Computed values

When the gas-phase dissociative ionization e⁻ + GaMe(SH) → Ga(SH) + CH3⁺ + 2 e⁻ is calculated with r2SCAN-D4//ωB97X-D3(BJ) (remark: not checked against measurements), the thermochemical threshold at 0 K is 11.33 eV.
We ran r2SCAN ΔSCF on r2SCAN+rVV10 geometries on a C atom (bonded to 2 F, and to 2 Si of the surface) of intact adsorbed CF2 on bare Si(100), with buckled dimers (p(2×2)) (coverage 0.85 per nm²) and found that its C 1s BE (vs. E_vac of the adsorbate-free surface, one-point calibration to experiment) is 292.41 eV.
We ran r2SCAN+rVV10 on the reaction Si-C + NH3 → Si-NH2 + H-C of one molecule with one Si-C bond in hydrogenated amorphous silicon carbonitride (SiCN:H) with 39% H (modelled as Si36N22C28H54) (at one 1.85 Å bond picked as typical, with the attacked Si bonded to 1 N and 3 C, and the leaving C to 1 H and 3 Si at angles of 104°, 111° and 116° to the bond) (remark: this method missed its lab check on reaction energies; the glass is a bond-switching model; other bonds change too) and found that its energy change on reaction, starting from the free gas and the gas-free glass (negative when favoured) is 1.65 eV.
When a 2-atom Mo cluster on Ru(0001), with a full layer of H in fcc hollows (best structure found, including reacted configurations) is calculated with RPBE (remark: the same calculation in r2SCAN+rVV10 missed its lab check; it reacts with the surface, and a lower structure may well be missing), the average adatom–adatom binding energy per atom of the cluster, isolated-adatom reference (positive = attractive) is 0.79 eV, the energy per atom relative to the bulk metal is 1.63 eV and the binding energy per atom relative to free atoms (positive = bound) is 4.02 eV.
We ran DFT (PBEsol) on a perovskite (SrTiO3)_4 cell with 1 O missing and Na occupying 2 of the Sr positions (stress-free monoclinic Cm phase, most stable ordering found, pseudocubic frame with a ≤ b ≤ c) (remark: not checked against measurements; omits the quantum motion that keeps real SrTiO3 non-polar; includes local shifts around the defects) and found that its average Ti polar off-centering along a is 0.000 Å, its mean Ti polar displacement along the b axis is 0.172 Å, its average c-axis polar displacement of titanium atoms is 0.119 Å and its P_ion (formal charges) is 27.4 μC/cm2.
We ran r2SCAN+rVV10 on the reaction SiH2(NEt2)2 → SiH(NEt2)2* + H* (SiH2(NEt2)2 = bis(diethylamino)silane) at a full inhibitor layer of (dimethylamino)trimethylsilane (bound by SiMe3(NMe2) → SiC5H14N* + ½ H2; 2.0 per nm²), less one molecule per cell, on clean molybdenum (110) surface (in-plane cell area 1.54 nm²) and found that its net Bader charge of the reacting Mo atom at the TS is 0.12 e, its net Bader charge of the reacting Si atom at the TS is 1.85 e and its net Bader charge of the reacting H atom at the TS is -0.42 e.
We ran HSE06 hybrid DFT on nitrogen incorporated in place of oxygen in the amorphous InGaZnO4 network (O site, bond lengths before defect formation: 1.89 Å to Ga, 2.02 Å to Zn, 2.18 Å to In, εF at CBM, vs. ½N2 and ½O2) (remark: a learned potential made the glass; not checked against measurements, and a related check on crystals missed; a single hole may be bound too weakly; one site in one model) and found that its E^f (q = 0) is 4.52 eV.
When an O vacancy near the interface of amorphous Al2O3 on amorphous InGaZn4O7 (0.1 Å into the amorphous Al2O3 from interface 1, total charge +2, reaction: H in the O vacancy + H on a nearby anion → the vacancy + H2) is calculated with HSE06 hybrid DFT (remark: one path at one site in one model; an end point may not be fully relaxed; more than one step, with one saddle converged; not checked against measurements), the backward barrier is 0.19 eV.
When the reaction Si-O + HCl → Si-Cl + H-O of one molecule with one Si-O bond in amorphous Si-O-C network in which 9% of the atoms are C and none are H (model stoichiometry Si42C10O64) (transition state for one representative 1.66 Å bond, attacked Si coordinated to 3 O and 1 C, leaving O coordinated to 2 Si at 129° to that bond) is calculated with r2SCAN+rVV10 (remark: the glass is a bond-switching model), the magnitude of the imaginary frequency with all other glass atoms fixed is 84 cm-1, the Si···O separation of the attacked centre and the leaving atom is 1.89 Å, the distance from the molecule-derived Cl to the attacked Si site is 2.45 Å, the distance between the Cl of the molecule and the transferred H is 1.72 Å and the O···H distance (leaving atom to transferred atom) is 1.04 Å.
When one impact of a neutral 6.8 eV Xe atom on clean (111) surface of platinum (angle to normal: 30°, impact parameters: 1.75 Å and 1.50 Å (two top-layer Pt atoms), slab temperature: 0 K) is calculated with r2SCAN molecular dynamics (remark: one trajectory, not a mean), the peak depth of the impinging Xe relative to the slab's highest atom (negative on the vacuum side) is -1.70 Å, the shortest distance reached between the projectile and any platinum atom is 2.23 Å and the maximum recoil energy of any Pt target atom is 1.12 eV.
When substitutional S on the Al site at the Σ5(210)[001] symmetric tilt grain boundary of CsCl-type NiAl (solute coverage of 2.73 nm⁻²) is calculated with PBEsol + Landauer transport (remark: the same calculation in r2SCAN missed its lab check on pure metals' clean boundaries; may not be converged), the segregation-induced change in GB specific resistance is 0.043 fΩ m², the specific resistance is 0.826 fΩ m², the mean electron reflection probability is 45.8 % and the Landauer conductance divided by cross-sectional area is 0.5544 ×10¹⁵ S/m².
When the reaction [C4H10O3P]* + Ru(chd)(CO)3 → [C4H10O3P]Ru(chd)(CO)2* + CO (Ru(chd)(CO)3 = tricarbonyl(1,3-cyclohexadiene)ruthenium) at a full inhibitor layer of butylphosphonic acid (bound by BuPO3H2 + OH* → PC4H10O3* + H2O; 0.7 per nm²) on SiOCH model surface of methylated a-SiO2 (2.8 Si-CH3/nm², 1.4 OH/nm²) (in-plane cell area 1.45 nm²) is calculated with r2SCAN+rVV10 (remark: not checked against measurements; an unconfirmed saddle; one patch of a glass that a learned potential made; the slab may have a lower form), the apparent barrier (transition state vs. separated reactants) is 1.91 eV and the activation barrier from the adsorbed state is 2.59 eV.
We ran harmonic transition-state theory on optB88-vdW//rev-vdW-DF2 on the reaction SiSiSi* → Si2* + Si* on Ir(111) (remark: the same calculation in rev-vdW-DF2 missed its lab check on barriers; an adsorbate's atoms are at most weakly bonded to each other; the barrier may be too low, as DFT didn't follow the whole path; a reactant or product has no intact minimum) and found that its base-10 logarithm of the forward reaction rate constant in s⁻¹ at 200 °C is 8.5, its base-10 logarithm of the forward reaction rate constant in s⁻¹ at 300 °C is 9.2 and its base-10 logarithm of the forward reaction rate constant in s⁻¹ at 400 °C is 9.8.
We ran transition-state theory on r2SCAN+rVV10 on the reaction Mo(C6H6)2 → C12H11Mo* + H* (by C-H scission) at a full inhibitor layer of (dimethylamino)trimethylsilane (bound by SiMe3(NMe2) → SiC5H14N* + ½ H2; 2.0 per nm²) on bare W(110) (1.48 nm² cell, gas at 10 Pa) (remark: not checked against measurements; the inhibitors move aside, over an unknown barrier; with estimated vibrations) and found that its Arrhenius activation energy referenced to the adsorbed state at 250 °C is 1.24 eV, its log10 A (s⁻¹), reaction from the adsorbed state, 250 °C is 11.9 and its log10 k_fwd (k_fwd in s⁻¹, adsorbed reactant) at 250 °C is 0.0.
We ran DD-RSH-CAM on the point defect Mo_{Al} in magnesium aluminate spinel (space group No. 227) (remark: less sure for a partly filled d or f shell; the host's gap may be too wide) and found that its (3+/2+) level relative to the valence band maximum is 1.94 eV, its (3+/2+) level's depth below the conduction band minimum is 7.29 eV, its (2+/+) level relative to the valence band maximum is 3.08 eV, its (2+/+) level's depth below the conduction band minimum is 6.16 eV, its (+/0) level relative to the valence band maximum is 4.39 eV and its (+/0) level's depth below the conduction band minimum is 4.84 eV.
We ran PBE0-D3(BJ)//ωB97X-D3(BJ) on the gas-phase dissociative electron attachment e⁻ + SnCl3(dmae) → SnCl3⁻ + dmae (dmae: 2-dimethylaminoethoxo) (remark: not checked against measurements) and found that its thermochemical threshold at 0 K is -0.56 eV.
We ran r2SCAN-D4//ωB97X-D3(BJ) on gaseous CuFCl⁺ (triplet, cation of: chlorofluorocopper) (remark: the singlet is spin-contaminated, so the true gap is probably about twice this; a ground state's spin is unsure; an electronic state is unsure) and found that its triplet-to-singlet electronic energy change is 0.19 eV.
We ran HSE06 hybrid DFT on the scandium osmium germanide ScOsGe (space group No. 189) (crystal structure from r2SCAN) and found that its (ρ₀λ)_a, constant mean free path is 494 ×10⁻¹⁶ Ω m², its product of bulk resistivity and electron mean free path for current along c, with constant mean free path is 13.9 ×10⁻¹⁶ Ω m² and its ρ×λ figure of merit (constant mean free path, from the isotropic average of the conductivity tensor) is 39.6 ×10⁻¹⁶ Ω m².
We ran rev-vdW-DF2//r2SCAN+rVV10 on atomic F adsorbed on bare monoclinic WO3(001) (coverage 0.92 per nm²) (remark: not checked against measurements; a self-trapped state could be lower; the gap nearly closes, so it's sensitive to the cell and method) and found that its adsorbate binding energy Eb (more negative = stronger binding) is -1.96 eV and its ΔE_ads relative to ½ F2(g) is -0.78 eV.
We ran r2SCAN+rVV10//rev-vdW-DF2 on the (101) iridium monosilicide surface (space group No. 62) (outer planes as cut: Ir2/Si/Si/Si at depths of 0.0/0.2/0.7/1.7 Å, axes: 5.6 × 3.3 × 6.3 Å) (remark: not checked against measurements) and found that its surface formation energy is 2.72 J m⁻².
We ran ωB97X-D3(BJ) on the gas-phase reaction Hf(CH3O)3Cp + cyclo[OSiH2OSiH2] → Hf(OSiH2OSiH2(cyclo[CHCHCHCHCH]))(CH3O)3 (second reactant: a molecular model of a siloxane ring of two Si; surface modeled: silica) and found that its Hf–C distance in the product (broken bond) is 3.61 Å, its Mayer bond index for the cleaved Hf-C bond in the product is 0.10, its new Hf–O bond length in the product is 1.98 Å, its Hf–O Mayer bond order in the product (new bond) is 0.87, its new Si–C bond length in the product is 1.90 Å and its Si–C Mayer bond order in the product (new bond) is 0.91.
We ran r2SCAN meta-GGA on an O atom (bonded to 3 In and 1 Zn; 3.29 Å from the defect) at an O vacancy (charge 0; the missing O was bonded to 4 In; nearest metals In at 1.8 Å, In at 2.0 Å, In at 2.8 Å, In at 2.8 Å and In at 3.7 Å) in a-InZnO (In:Zn = 5:1) (remark: not checked against measurements; a learned potential made the glass; the structure isn't a minimum in HSE06; it may ionize in a larger cell; includes a lasting rearrangement of the glass; with the core hole its sign may differ) and found that its initial-state O 1s core-level binding energy shift relative to the O average in the defect-free film is 0.19 eV and its initial-state ΔBE(O 1s) vs. the same atom without the defect is 0.02 eV.
When O2 on S's site in free-standing monolayer 1T-PtS2 is calculated with HSE06 hybrid DFT (remark: a hybrid suits the metal reservoir poorly; a lower bound, as the guest's own compounds aren't counted; not checked against measurements), the ΔEf, neutral charge state, Pt-rich, O supplied by O2 gas is -1.02 eV and the ΔEf, neutral charge state, S-rich, O supplied by O2 gas is -0.30 eV.
When substitutional nitrogen on the selenium sublattice of an unsupported 2H-WSe2 monolayer at 2% tensile biaxial strain is calculated with rev-vdW-DF2 (remark: not checked against measurements), the E^f[D^0] with N2 gas and solid Se as reservoirs is 1.21 eV.